Simulation summary

CoPt in Pm-3m; SCAN; magnetization M: 1.21 μ_B/atom [expt.: CoPt (tetragonal, P4/mmm): saturation moment per atom = 1.18 μB]
EuSn3 in Pm-3m; PBEsol (remark: not the ground state); magnetization M: 1.70 μ_B/atom
VNiSi in F-43m; PBE; magnetization M: 0.31 μ_B/atom
Bi3Fe2NiO9 in C2/m; r2SCAN; magnetization M: 0.00 μ_B/atom
VNbO4 in P21/c; r2SCAN; magnetization M: 0.33 μ_B/atom
sodium ferrite in R-3m, uniaxially strained by -0.8% along [0001]; r2SCAN; magnetization M: 1.25 μ_B/atom
Co3Ni3Cd2C2 in P4mm; LDA; magnetization M: 0.00 μ_B/atom
TlCuNiO2 in Pnma; PBE+U; magnetization M: 0.40 μ_B/atom
cupric bromide in P-3m1; vdW-DF2; magnetization M: 0.33 μ_B/atom
Co4B3 in C2/c; PBE; magnetization M: 0.20 μ_B/atom
gamma′-tetracobalt nitride; PBEsol; magnetization M: 1.23 μ_B/atom
CaVS3 in P4mm, spin-polarized, FM; PBE; magnetization M: 0.20 μ_B/atom